Relaxed structures from a DFT study of a free-standing (001) film of 6 cation layers cut from polar orthorhombic (Pca21) Hf0.5Zr0.5O2; polar axis c, Hf and Zr in alternate planes, 1×2 cell, with 2 × (OH⁻ added on the positive face and H⁺ added on the negative face), doped with 1 Y for Hf and 1 interstitial H per 53 Å² cell

They can include metastable forms, forms that only their symmetry keeps from distorting, and reference structures, such as a clean host or a free molecule. Many lattices were held, and may come from another functional. Learned potentials proposed many of the starting structures, and made any amorphous part.

A film (5 H, 11 Hf, 50 O, 1 Y and 12 Zr atoms), relaxed in r2SCAN+rVV10:
79
Lattice="5.0381 0 0 -0.0032 10.4978 0 0 0 30.5" pbc="T T F"
H 1.495 1.922 7.016
O 2.118 1.284 7.395
O 2.681 4.216 7.447
H 3.448 4.826 7.401
O 4.682 6.026 8.071
O 0.605 8.651 8.159
O 0.285 3.239 8.306
O 4.38 0.62 8.683
Zr 3.538 2.477 8.688
Hf 1.185 4.945 8.761
Hf 1.172 10.47 8.798
Zr 4.052 7.745 8.865
O 2.356 6.526 9.733
O 2.759 9.221 9.757
O 2.174 1.341 10.007
O 2.682 3.902 9.993
O 0.385 4.669 10.673
O 4.679 7.247 10.679
O 0.441 9.855 10.727
O 4.505 2.124 10.824
Hf 3.7 0.266 11.125
Zr 1.492 8.095 11.145
Hf 3.621 5.401 11.212
Zr 1.298 2.813 11.296
O 2.335 6.633 12.393
O 2.811 9.269 12.367
O 2.308 1.354 12.485
O 2.727 4.04 12.5
O 4.668 0.656 13.1
O 4.66 5.903 13.085
O 0.499 8.513 13.11
O 0.439 3.302 13.21
Zr 3.708 2.439 13.723
Zr 3.768 7.723 13.688
Hf 1.376 10.326 13.695
Hf 1.359 5.104 13.763
O 2.768 9.144 14.939
O 2.322 1.237 14.995
O 2.764 3.891 15.014
O 2.354 6.506 14.956
O 4.665 1.964 15.614
O 0.423 4.616 15.63
O 4.681 7.209 15.59
O 0.398 9.839 15.575
Hf 3.707 0.19 16.23
Hf 3.711 5.429 16.242
Zr 1.39 8.066 16.201
Zr 1.367 2.801 16.255
O 2.33 1.384 17.534
O 2.781 4.03 17.547
O 2.368 6.65 17.484
O 2.753 9.283 17.478
O 4.676 0.685 18.085
O 0.412 3.31 18.129
O 4.725 5.962 18.093
O 0.43 8.569 18.112
Hf 1.41 5.092 18.747
Zr 3.751 7.719 18.723
Hf 1.338 10.36 18.749
Zr 3.718 2.453 18.829
O 2.738 9.145 19.948
O 2.374 6.541 20.014
O 2.252 1.197 20.065
O 2.801 3.927 20.151
O 0.426 4.649 20.474
O 4.607 1.835 20.632
O 0.317 9.765 20.691
O 4.721 7.198 20.788
Hf 3.551 0.104 21.238
Zr 3.807 5.422 21.225
Zr 1.537 8.095 21.271
Y 1.224 2.833 21.423
O 2.575 9.316 22.484
O 2.298 6.402 22.559
O 2.75 1.553 22.727
O 4.471 4.043 22.734
H 3.899 3.42 23.2
H 2.418 0.972 23.423
H 2.467 6.6 23.484

A film (5 H, 11 Hf, 50 O, 1 Y and 12 Zr atoms), relaxed in r2SCAN+rVV10:
79
Lattice="5.0381 0 0 -0.0032 10.4978 0 0 0 30.5" pbc="T T F"
H 1.505 1.927 7.016
O 2.129 1.289 7.393
O 2.694 4.219 7.448
H 3.461 4.829 7.401
O 4.696 6.03 8.073
O 0.622 8.651 8.159
O 0.298 3.244 8.304
O 4.395 0.622 8.668
Zr 3.552 2.478 8.686
Hf 1.198 4.948 8.762
Hf 1.185 10.473 8.795
Zr 4.067 7.749 8.866
O 2.37 6.528 9.735
O 2.773 9.223 9.759
O 2.189 1.341 10.006
O 2.694 3.903 9.994
O 0.397 4.67 10.674
O 4.693 7.247 10.68
O 0.45 9.856 10.722
O 4.52 2.122 10.816
Hf 3.711 0.267 11.126
Zr 1.504 8.097 11.144
Hf 3.633 5.403 11.212
Zr 1.31 2.813 11.295
O 2.347 6.634 12.394
O 2.821 9.27 12.369
O 2.32 1.356 12.485
O 2.739 4.041 12.501
O 4.681 0.658 13.098
O 4.671 5.904 13.087
O 0.508 8.516 13.109
O 0.449 3.303 13.207
Zr 3.719 2.44 13.724
Zr 3.778 7.723 13.689
Hf 1.387 10.326 13.695
Hf 1.37 5.104 13.762
O 2.778 9.144 14.94
O 2.333 1.237 14.996
O 2.774 3.891 15.015
O 2.364 6.505 14.957
O 4.677 1.964 15.613
O 0.433 4.615 15.628
O 4.692 7.208 15.591
O 0.408 9.838 15.574
Hf 3.718 0.191 16.231
Hf 3.722 5.429 16.242
Zr 1.4 8.066 16.201
Zr 1.378 2.801 16.256
O 2.342 1.385 17.536
O 2.791 4.03 17.549
O 2.379 6.65 17.484
O 2.763 9.284 17.479
O 4.688 0.685 18.085
O 0.422 3.31 18.128
O 4.736 5.963 18.092
O 0.44 8.57 18.111
Hf 1.42 5.092 18.747
Zr 3.761 7.719 18.722
Hf 1.349 10.359 18.749
Zr 3.729 2.453 18.832
O 2.749 9.145 19.949
O 2.384 6.541 20.014
O 2.264 1.196 20.066
O 2.812 3.926 20.153
O 0.436 4.646 20.474
O 4.618 1.834 20.635
O 0.328 9.763 20.693
O 4.733 7.197 20.786
Hf 3.562 0.103 21.239
Zr 3.819 5.423 21.224
Zr 1.549 8.094 21.272
Y 1.236 2.831 21.425
O 2.588 9.313 22.485
O 2.313 6.401 22.56
O 2.757 1.548 22.729
O 4.492 4.052 22.737
H 3.922 3.45 23.232
H 2.424 0.963 23.421
H 2.485 6.605 23.484

A film (5 H, 11 Hf, 50 O, 1 Y and 12 Zr atoms), relaxed in r2SCAN+rVV10:
79
Lattice="5.0381 0 0 -0.0032 10.4978 0 0 0 30.4" pbc="T T F"
H 1.479 1.915 6.982
O 2.105 1.276 7.354
O 2.672 4.204 7.408
H 3.439 4.815 7.363
O 4.673 6.014 8.033
O 0.601 8.636 8.119
O 0.275 3.229 8.262
O 4.372 0.606 8.627
Zr 3.529 2.463 8.646
Hf 1.175 4.933 8.722
Zr 4.045 7.734 8.826
Hf 1.162 10.458 8.755
O 2.347 6.513 9.695
O 2.751 9.208 9.719
O 2.166 1.326 9.967
O 2.671 3.888 9.954
O 0.374 4.655 10.633
O 4.671 7.233 10.64
O 0.427 9.841 10.682
O 4.498 2.107 10.776
Hf 3.689 0.252 11.087
Zr 1.482 8.082 11.105
Hf 3.61 5.388 11.172
Zr 1.288 2.798 11.255
O 2.799 9.256 12.329
O 2.298 1.342 12.447
O 2.324 6.62 12.354
O 2.717 4.026 12.461
O 4.649 5.89 13.046
O 4.659 0.643 13.058
O 0.487 8.502 13.071
O 0.427 3.289 13.167
Zr 3.756 7.709 13.649
Zr 3.698 2.425 13.685
Hf 1.347 5.09 13.722
Hf 1.366 10.313 13.657
O 2.342 6.491 14.916
O 2.757 9.131 14.902
O 2.313 1.223 14.958
O 2.753 3.876 14.976
O 0.387 9.826 15.538
O 4.657 1.949 15.574
O 0.411 4.601 15.589
O 4.67 7.194 15.55
Hf 3.698 0.179 16.195
Zr 1.358 2.786 16.217
Hf 3.699 5.414 16.202
Zr 1.378 8.052 16.16
O 2.355 6.637 17.442
O 2.743 9.27 17.44
O 2.323 1.372 17.499
O 2.77 4.015 17.513
O 4.712 5.951 18.048
O 4.666 0.673 18.057
O 0.398 3.292 18.084
O 0.418 8.557 18.07
Hf 1.39 5.074 18.706
Zr 3.739 7.706 18.676
Hf 1.33 10.346 18.712
Zr 3.709 2.442 18.802
O 2.718 9.12 19.91
O 2.238 1.189 20.029
O 2.367 6.518 19.968
O 2.788 3.921 20.119
O 0.399 4.626 20.422
O 4.588 1.837 20.618
O 4.712 7.18 20.744
O 0.312 9.748 20.651
Zr 3.538 0.082 21.225
Hf 3.785 5.416 21.162
Zr 1.521 8.064 21.222
Y 1.222 2.827 21.389
O 2.328 6.361 22.5
O 2.552 9.273 22.457
O 2.656 1.532 22.718
O 4.466 4.149 22.703
H 2.318 0.927 23.389
H 3.926 3.706 23.363
H 2.522 6.568 23.418

A film (5 H, 11 Hf, 50 O, 1 Y and 12 Zr atoms), relaxed in r2SCAN+rVV10:
79
Lattice="5.0381 0 0 -0.0032 10.4978 0 0 0 30.6" pbc="T T F"
H 1.44 1.99 6.989
O 2.061 1.347 7.365
O 2.622 4.276 7.448
H 3.381 4.89 7.4
O 0.463 8.752 7.893
O 0.195 3.308 8.226
O 4.627 6.114 8.26
Zr 3.488 2.506 8.649
O 4.332 0.67 8.68
Hf 1.123 10.449 8.689
Hf 1.127 4.978 8.778
Zr 4.131 7.908 9.022
O 2.64 9.23 9.697
O 2.317 6.561 9.756
O 2.09 1.315 10
O 2.624 3.887 9.986
O 0.226 9.601 10.473
O 0.355 4.629 10.685
O 4.496 2.119 10.812
O 4.646 7.189 10.852
Hf 3.651 0.275 11.036
Hf 3.563 5.393 11.108
Zr 1.493 8.06 11.246
Zr 1.277 2.791 11.324
O 2.794 9.342 12.299
O 2.298 6.49 12.409
O 2.336 1.359 12.496
O 2.847 3.993 12.529
O 4.717 0.605 13.003
O 0.675 8.483 13.145
O 4.697 5.753 13.162
O 0.502 3.281 13.257
H 4.189 5 13.498
Zr 3.773 2.338 13.733
Hf 1.541 5.043 13.846
Y 3.77 7.803 13.759
Zr 1.401 10.326 13.757
O 2.405 1.244 15.04
O 2.872 3.875 15.073
O 2.39 6.456 15.071
O 2.74 9.205 15.082
O 4.769 1.866 15.58
O 0.464 4.579 15.643
O 0.365 9.793 15.654
O 4.739 7.157 15.757
Hf 3.714 0.186 16.344
Zr 1.403 2.773 16.283
Zr 1.405 8.047 16.307
Hf 3.784 5.427 16.364
O 2.368 1.394 17.601
O 2.389 6.627 17.598
O 2.775 9.271 17.609
O 2.818 4.027 17.731
O 0.402 3.265 18.017
O 4.696 0.734 18.241
O 4.775 5.971 18.158
O 0.421 8.569 18.226
Hf 1.381 5.035 18.84
Zr 3.753 7.675 18.831
Hf 1.366 10.353 18.828
Zr 3.785 2.507 18.997
O 2.306 1.149 20.115
O 2.353 6.456 20.123
O 2.701 9.077 20.074
O 5 4.253 20.163
O 2.486 3.873 20.477
O 0.241 9.666 20.828
O 4.63 1.781 20.883
O 4.765 6.99 20.889
Hf 3.472 0.044 21.364
Hf 3.784 5.322 21.4
Zr 1.501 8.035 21.38
Zr 0.968 2.974 21.598
O 2.547 9.261 22.6
O 2.312 1.628 22.667
O 4.887 4.196 22.689
O 2.332 6.321 22.655
H 2.176 1.319 23.567
H 2.38 6.4 23.611

A film (5 H, 11 Hf, 50 O, 1 Y and 12 Zr atoms), relaxed in r2SCAN+rVV10:
79
Lattice="5.0381 0 0 -0.0032 10.4978 0 0 0 30.7" pbc="T T F"
H 1.516 1.865 7.017
O 2.119 1.245 7.453
O 2.656 4.191 7.512
H 3.422 4.803 7.46
O 4.667 6.001 8.13
O 0.536 8.662 8.171
O 0.263 3.212 8.403
O 4.359 0.624 8.834
Zr 3.5 2.47 8.761
Hf 1.164 4.927 8.835
Zr 4.031 7.717 8.93
Hf 1.149 10.443 8.863
O 2.337 6.505 9.801
O 2.727 9.197 9.799
O 2.143 1.334 10.061
O 2.671 3.89 10.068
O 0.373 4.648 10.739
O 4.669 7.221 10.739
O 0.427 9.821 10.782
O 4.462 2.121 10.984
Hf 3.687 0.234 11.163
Zr 1.48 8.073 11.235
Hf 3.614 5.382 11.288
Zr 1.278 2.798 11.373
O 2.829 9.243 12.416
O 2.295 1.304 12.517
O 2.345 6.607 12.471
O 2.723 4.014 12.586
O 4.688 5.871 13.142
O 4.681 0.625 13.212
O 0.505 8.5 13.158
O 0.455 3.284 13.29
Zr 3.697 2.385 13.686
Zr 3.774 7.698 13.745
Hf 1.416 10.291 13.804
Hf 1.356 5.086 13.868
O 2.337 1.309 15.034
O 2.393 6.466 15.049
O 2.789 9.04 14.992
O 2.928 3.876 15.153
O 4.721 7.188 15.632
O 4.739 2.039 15.699
O 0.503 4.603 15.721
O 0.571 9.842 15.657
H 4.24 2.793 16.053
Hf 3.774 5.47 16.346
Zr 1.407 8.047 16.307
Y 3.745 0.073 16.435
Zr 1.57 2.801 16.391
O 2.376 6.599 17.598
O 2.332 1.412 17.725
O 2.646 9.171 17.694
O 2.828 4.033 17.766
O 0.376 3.297 18.033
O 4.78 6.023 18.135
O 0.273 8.654 18.169
O 4.682 0.792 18.499
Hf 1.34 5.03 18.853
Zr 3.698 7.676 18.87
Hf 1.34 10.355 18.924
Zr 3.793 2.526 19.132
O 2.682 9.088 20.147
O 2.267 1.166 20.233
O 4.966 4.244 20.193
O 2.311 6.463 20.152
O 2.457 3.89 20.534
O 4.744 6.995 20.907
O 0.223 9.66 20.898
O 4.587 1.813 21.059
Hf 3.454 0.055 21.447
Hf 3.764 5.338 21.437
Zr 1.481 8.041 21.444
Zr 0.97 2.989 21.69
O 4.894 4.261 22.734
O 2.327 6.336 22.702
O 2.522 9.266 22.672
O 2.27 1.653 22.783
H 2.128 1.345 23.683
H 2.398 6.426 23.655

A film (5 H, 11 Hf, 50 O, 1 Y and 12 Zr atoms), relaxed in r2SCAN+rVV10:
79
Lattice="5.0381 0 0 -0.0032 10.4978 0 0 0 30.5" pbc="T T F"
H 1.552 1.955 6.98
O 2.19 1.302 7.312
H 3.546 4.81 7.331
O 2.78 4.197 7.388
O 4.796 6.008 7.938
O 0.747 8.609 8.132
O 0.375 3.22 8.201
O 4.469 0.606 8.495
Zr 3.632 2.459 8.608
Hf 1.268 4.918 8.682
Hf 1.248 10.478 8.693
Zr 4.154 7.704 8.753
O 2.458 6.509 9.608
O 2.879 9.218 9.632
O 2.259 1.306 9.934
O 2.757 3.879 9.941
O 0.435 4.628 10.573
O 4.767 7.215 10.576
O 0.498 9.825 10.618
O 4.602 2.069 10.699
Zr 1.605 8.084 10.922
Hf 3.764 0.233 11.053
Zr 1.37 2.793 11.209
Hf 3.691 5.383 11.184
O 2.796 9.298 12.243
O 2.272 6.579 12.259
O 2.384 1.371 12.432
O 2.777 4.006 12.468
O 4.696 0.573 13.024
O 4.711 5.834 12.998
O 0.629 8.434 13.034
O 0.473 3.217 13.127
H 1.099 7.613 13.257
Zr 3.743 2.423 13.707
Hf 1.357 5.021 13.716
Y 3.678 7.719 13.696
Zr 1.431 10.381 13.666
O 2.343 1.229 14.968
O 2.763 3.845 15.019
O 2.248 6.454 14.952
O 2.655 9.179 14.993
O 4.695 1.87 15.537
O 0.362 4.539 15.545
O 0.303 9.777 15.562
O 4.648 7.143 15.669
Zr 1.344 2.761 16.223
Hf 3.684 5.404 16.237
Zr 1.32 8.041 16.246
Hf 3.664 0.163 16.262
O 2.308 1.374 17.526
O 2.315 6.605 17.499
O 2.709 9.251 17.523
O 2.752 4.016 17.65
O 0.344 3.247 17.957
O 4.702 5.95 18.047
O 4.633 0.713 18.158
O 0.353 8.554 18.15
Zr 3.682 7.643 18.74
Hf 1.306 10.342 18.748
Hf 1.304 5.023 18.751
Zr 3.716 2.493 18.916
O 2.24 1.136 20.036
O 2.283 6.443 20.03
O 2.64 9.063 19.987
O 4.931 4.25 20.083
O 2.418 3.862 20.396
O 4.566 1.77 20.797
O 4.696 6.977 20.789
O 0.179 9.657 20.75
Hf 3.408 0.03 21.282
Hf 3.712 5.311 21.316
Zr 1.433 8.026 21.291
Zr 0.898 2.966 21.516
O 2.482 9.246 22.514
O 2.246 1.624 22.582
O 4.813 4.187 22.606
O 2.26 6.318 22.567
H 2.13 1.342 23.494
H 2.332 6.423 23.52

A film (5 H, 11 Hf, 50 O, 1 Y and 12 Zr atoms), relaxed in r2SCAN+rVV10:
79
Lattice="5.0381 0 0 -0.0032 10.4978 0 0 0 30.8" pbc="T T F"
H 1.773 8.492 6.982
H 4.136 0.001 7.608
H 3.575 5.012 7.727
O 2.853 1.078 7.846
O 2.828 4.37 7.819
O 2.124 8.605 7.87
O 4.859 9.875 7.855
O 4.898 6.128 8.203
O 0.399 3.153 8.525
Zr 3.574 2.619 8.934
Zr 1.538 10.419 8.872
Hf 1.191 4.974 9.024
Y 4.007 7.936 8.959
O 2.299 6.517 10.076
O 2.696 9.281 10.195
O 2.24 1.308 10.284
O 2.653 3.879 10.323
O 0.249 9.693 10.572
O 4.631 1.877 10.73
O 0.277 4.564 10.886
O 4.655 7.183 11.005
Zr 1.375 8.066 11.44
Hf 3.679 0.201 11.457
Zr 1.274 2.775 11.51
Hf 3.591 5.46 11.48
O 2.26 6.627 12.723
O 2.709 9.277 12.731
O 2.318 1.373 12.775
O 2.696 4.031 12.799
O 4.711 0.696 13.262
O 0.367 3.294 13.397
O 4.616 5.906 13.396
O 0.38 8.584 13.354
Zr 3.667 2.461 14.017
Hf 1.312 5.084 14.026
Zr 3.691 7.706 13.975
Hf 1.347 10.33 14.017
O 2.317 1.212 15.293
O 2.721 3.872 15.342
O 2.289 6.483 15.268
O 2.712 9.121 15.279
O 4.665 1.905 15.841
O 0.353 4.582 15.872
O 4.631 7.198 15.863
O 0.345 9.833 15.893
Zr 1.319 2.773 16.528
Hf 3.669 5.43 16.527
Zr 1.323 8.044 16.515
Hf 3.659 0.189 16.567
O 2.305 1.407 17.832
O 2.316 6.645 17.797
O 2.692 9.282 17.812
O 2.748 4.055 17.959
O 0.34 3.271 18.271
O 4.71 6.006 18.307
O 0.334 8.584 18.423
O 4.621 0.746 18.454
Hf 1.289 5.058 19.043
Zr 3.674 7.683 19.04
Hf 1.292 10.369 19.033
Zr 3.697 2.527 19.214
O 2.223 1.165 20.329
O 2.265 6.475 20.326
O 2.621 9.096 20.278
O 4.914 4.3 20.379
O 2.403 3.894 20.7
O 0.157 9.688 21.033
O 4.546 1.809 21.098
O 4.675 7.016 21.077
Hf 3.389 0.068 21.574
Hf 3.692 5.349 21.613
Zr 1.414 8.062 21.581
Zr 0.88 3.007 21.814
O 2.457 9.287 22.805
O 2.224 1.659 22.879
O 4.796 4.227 22.905
O 2.24 6.359 22.863
H 2.081 1.346 23.777
H 2.292 6.449 23.818

A film (5 H, 11 Hf, 50 O, 1 Y and 12 Zr atoms), relaxed in r2SCAN+rVV10:
79
Lattice="5.0381 0 0 -0.0032 10.4978 0 0 0 30.9" pbc="T T F"
H 1.621 8.659 7.018
H 1.47 2.21 7.51
O 2.141 1.522 7.691
H 3.549 4.942 7.74
O 2.78 4.344 7.827
O 1.846 8.81 7.941
O 4.928 6.254 8.327
O 4.473 0.526 8.54
O 0.325 3.311 8.525
Zr 1.277 0.057 9.015
Zr 3.648 2.469 8.954
Hf 1.214 5.025 9.076
Y 3.852 7.933 9.157
O 2.331 6.537 10.133
O 2.27 1.31 10.307
O 2.728 3.86 10.333
O 2.569 9.29 10.325
O 0.155 9.612 10.643
O 4.654 1.916 10.916
O 0.364 4.602 10.973
O 4.63 7.173 11.106
Hf 3.654 0.191 11.511
Hf 3.625 5.412 11.546
Zr 1.328 2.805 11.576
Zr 1.362 8.05 11.551
O 2.309 1.349 12.824
O 2.281 6.589 12.782
O 2.727 9.258 12.821
O 2.731 4.004 12.857
O 4.7 0.645 13.354
O 0.405 8.555 13.446
O 0.404 3.276 13.475
O 4.635 5.877 13.473
Zr 3.702 7.681 14.044
Zr 3.703 2.422 14.07
Hf 1.338 5.063 14.096
Hf 1.358 10.315 14.1
O 2.314 6.464 15.334
O 2.346 1.194 15.353
O 2.757 3.849 15.399
O 2.734 9.099 15.356
O 4.697 1.882 15.901
O 0.39 4.566 15.948
O 4.654 7.178 15.93
O 0.375 9.815 15.978
Hf 3.683 0.168 16.634
Zr 1.35 2.754 16.589
Hf 3.698 5.406 16.592
Zr 1.347 8.02 16.589
O 2.332 1.383 17.894
O 2.344 6.619 17.862
O 2.723 9.258 17.882
O 2.776 4.031 18.021
O 0.368 3.246 18.334
O 4.737 5.982 18.372
O 4.647 0.722 18.521
O 0.365 8.557 18.497
Hf 1.316 5.032 19.106
Zr 3.701 7.659 19.107
Hf 1.319 10.345 19.099
Zr 3.726 2.504 19.28
O 2.646 9.072 20.346
O 2.25 1.141 20.394
O 4.938 4.273 20.441
O 2.29 6.45 20.39
O 2.427 3.87 20.763
O 4.701 6.99 21.143
O 0.183 9.663 21.102
O 4.573 1.784 21.163
Hf 3.415 0.042 21.641
Zr 1.439 8.037 21.647
Hf 3.716 5.323 21.677
Zr 0.905 2.981 21.879
O 2.249 1.635 22.943
O 2.267 6.335 22.929
O 2.484 9.26 22.872
O 4.821 4.202 22.968
H 2.116 1.332 23.846
H 2.33 6.435 23.882

A film (5 H, 11 Hf, 50 O, 1 Y and 12 Zr atoms), relaxed in r2SCAN+rVV10:
79
Lattice="5.0381 0 0 -0.0032 10.4978 0 0 0 31" pbc="T T F"
H 2.502 4.058 7.004
H 1.419 2.11 7.811
O 2.136 1.439 7.852
O 2.786 4.271 7.898
H 4.137 5.329 8.003
O 4.816 5.978 8.311
O 1.007 8.608 8.511
O 0.348 3.259 8.682
O 4.411 0.468 8.852
Zr 3.669 2.361 9.142
Y 4.05 7.962 9.172
Zr 1.255 10.425 9.19
Hf 1.289 4.947 9.286
O 2.416 6.481 10.198
O 2.768 3.86 10.404
O 2.769 9.251 10.399
O 2.288 1.293 10.481
O 4.646 1.98 11.127
O 0.421 4.575 11.103
O 4.776 7.139 11.056
O 0.37 9.764 11.069
Hf 3.686 5.43 11.65
Zr 1.473 8.059 11.6
Hf 3.707 0.197 11.666
Zr 1.378 2.759 11.732
O 2.782 4.011 12.947
O 2.367 6.606 12.86
O 2.796 9.249 12.931
O 2.353 1.341 12.982
O 4.728 0.647 13.549
O 4.708 5.894 13.528
O 0.466 3.272 13.624
O 0.478 8.515 13.573
Zr 3.754 2.422 14.207
Hf 1.393 5.07 14.199
Zr 3.767 7.694 14.168
Hf 1.4 10.291 14.212
O 2.369 6.462 15.434
O 2.376 1.192 15.482
O 2.801 3.858 15.508
O 2.782 9.1 15.473
O 0.435 4.576 16.048
O 4.704 7.171 16.046
O 4.722 1.899 16.051
O 0.417 9.811 16.098
Zr 1.394 2.757 16.703
Hf 3.744 5.403 16.709
Zr 1.394 8.021 16.703
Hf 3.723 0.171 16.752
O 2.371 1.385 18.017
O 2.388 6.62 17.972
O 2.765 9.258 17.999
O 2.817 4.03 18.131
O 0.41 3.251 18.447
O 4.78 5.981 18.489
O 4.687 0.72 18.645
O 0.409 8.556 18.613
Hf 1.36 5.033 19.221
Zr 3.745 7.66 19.223
Hf 1.361 10.346 19.218
Zr 3.769 2.502 19.393
O 2.288 1.142 20.515
O 2.336 6.451 20.503
O 2.691 9.073 20.463
O 4.984 4.273 20.556
O 2.473 3.87 20.874
O 0.227 9.663 21.22
O 4.614 1.784 21.277
O 4.746 6.99 21.259
Hf 3.459 0.042 21.758
Hf 3.763 5.322 21.792
Zr 1.485 8.036 21.764
Zr 0.952 2.978 21.99
O 2.309 6.329 23.041
O 2.53 9.258 22.989
O 2.292 1.634 23.06
O 4.867 4.198 23.081
H 2.166 1.342 23.967
H 2.363 6.421 23.996

A film (5 H, 11 Hf, 50 O, 1 Y and 12 Zr atoms), relaxed in r2SCAN+rVV10:
79
Lattice="5.0381 0 0 -0.0032 10.4978 0 0 0 30.4" pbc="T T F"
H 1.498 2.144 6.975
H 1.063 7.928 7.101
O 2.147 1.466 7.232
H 3.574 4.913 7.295
O 2.804 4.314 7.38
O 0.899 8.773 7.536
O 4.974 6.191 7.851
O 0.344 3.272 8.139
O 4.396 0.562 8.272
Zr 3.625 2.489 8.539
Zr 1.221 0.053 8.56
Hf 1.252 4.991 8.652
Y 4.066 7.939 8.775
O 2.388 6.532 9.67
O 2.602 9.279 9.74
O 2.213 1.318 9.863
O 2.739 3.865 9.904
O 0.207 9.625 10.289
O 0.393 4.608 10.548
O 4.599 1.98 10.557
O 4.708 7.153 10.675
Hf 3.655 0.212 11.018
Hf 3.651 5.399 11.113
Zr 1.451 8.048 11.084
Zr 1.326 2.799 11.154
O 2.325 6.59 12.329
O 2.767 9.256 12.313
O 2.32 1.334 12.373
O 2.752 3.998 12.413
O 4.711 0.628 12.906
O 4.663 5.863 13.033
O 0.464 8.529 13.006
O 0.437 3.267 13.06
Zr 3.726 2.403 13.612
Zr 3.753 7.681 13.594
Hf 1.378 10.308 13.632
Hf 1.37 5.061 13.659
O 2.368 1.188 14.894
O 2.79 3.844 14.949
O 2.35 6.464 14.879
O 2.769 9.1 14.878
O 4.718 1.879 15.449
O 0.428 4.57 15.51
O 4.685 7.175 15.48
O 0.406 9.811 15.518
Zr 1.378 2.747 16.132
Hf 3.726 5.399 16.141
Zr 1.382 8.019 16.125
Hf 3.711 0.164 16.172
O 2.359 1.376 17.434
O 2.37 6.614 17.404
O 2.751 9.251 17.416
O 2.805 4.023 17.567
O 0.398 3.236 17.881
O 4.762 5.974 17.922
O 0.394 8.55 18.035
O 4.673 0.714 18.062
Zr 3.73 7.653 18.649
Hf 1.346 10.338 18.638
Hf 1.343 5.025 18.65
Zr 3.754 2.496 18.822
O 2.277 1.134 19.933
O 2.318 6.444 19.932
O 2.674 9.066 19.884
O 4.965 4.267 19.985
O 2.454 3.864 20.307
O 0.211 9.657 20.64
O 4.599 1.777 20.706
O 4.728 6.985 20.687
Hf 3.442 0.036 21.18
Hf 3.744 5.318 21.22
Zr 1.467 8.03 21.188
Zr 0.932 2.975 21.422
O 2.512 9.253 22.411
O 2.274 1.625 22.484
O 4.847 4.195 22.511
O 2.292 6.327 22.47
H 2.138 1.317 23.385
H 2.349 6.424 23.425

A film (5 H, 11 Hf, 50 O, 1 Y and 12 Zr atoms), relaxed in r2SCAN+rVV10:
79
Lattice="5.0381 0 0 -0.0032 10.4978 0 0 0 30.4" pbc="T T F"
H 1.44 2.101 6.978
H 3.507 4.747 7.083
O 2.078 1.418 7.243
O 2.738 4.214 7.331
H 0.589 6.986 7.302
O 0.049 6.217 7.617
O 0.928 8.657 7.799
O 0.26 3.293 8.108
O 4.312 0.473 8.262
Zr 3.581 2.386 8.536
Zr 1.161 10.453 8.56
Hf 1.28 4.915 8.663
Y 3.986 8.038 8.699
O 2.389 6.482 9.616
O 2.614 9.269 9.824
O 2.192 1.296 9.885
O 2.7 3.84 9.869
O 0.199 9.674 10.387
O 4.572 1.967 10.536
O 0.357 4.583 10.507
O 4.71 7.119 10.519
Hf 3.614 0.209 11.065
Zr 1.292 2.765 11.148
Hf 3.624 5.407 11.082
Zr 1.395 8.049 11.053
O 2.296 6.596 12.295
O 2.275 1.338 12.397
O 2.71 4.003 12.389
O 2.718 9.25 12.351
O 4.661 0.641 12.943
O 0.387 3.272 13.045
O 4.637 5.887 12.971
O 0.403 8.521 12.988
Zr 3.68 2.414 13.624
Hf 1.324 5.062 13.631
Zr 3.694 7.688 13.593
Hf 1.327 10.295 13.637
O 2.31 1.186 14.904
O 2.734 3.849 14.94
O 2.299 6.459 14.864
O 2.711 9.095 14.895
O 4.659 1.887 15.465
O 0.368 4.57 15.482
O 4.634 7.168 15.47
O 0.346 9.805 15.518
Zr 1.325 2.751 16.129
Hf 3.675 5.398 16.135
Zr 1.325 8.016 16.128
Hf 3.655 0.165 16.176
O 2.303 1.379 17.44
O 2.32 6.614 17.399
O 2.696 9.253 17.422
O 2.75 4.025 17.56
O 0.342 3.244 17.874
O 4.712 5.977 17.915
O 0.34 8.551 18.036
O 4.619 0.715 18.066
Hf 1.291 5.027 18.647
Zr 3.677 7.654 18.649
Hf 1.292 10.34 18.641
Zr 3.7 2.497 18.819
O 2.221 1.136 19.938
O 2.267 6.445 19.929
O 2.621 9.067 19.886
O 4.915 4.268 19.982
O 2.404 3.864 20.302
O 0.158 9.656 20.64
O 4.546 1.778 20.703
O 4.676 6.984 20.684
Hf 3.39 0.037 21.181
Hf 3.693 5.316 21.218
Zr 1.415 8.03 21.187
Zr 0.882 2.973 21.417
O 2.459 9.254 22.411
O 2.225 1.628 22.485
O 4.797 4.193 22.507
O 2.242 6.327 22.468
H 2.092 1.328 23.389
H 2.302 6.424 23.422
